First-principles data

At the r2SCAN level, ZrNi5Al2 [I4/mmm] shows a shear modulus of elasticity of 81.4 GPa, a Young's modulus of 212 GPa, a Poisson's ratio σ of 0.30, a density of 7.39 g/cm^3, a hydrostatic bulk modulus of 180 GPa and a universal anisotropy index (5G_V/GR + KV/KR − 6) of 0.97.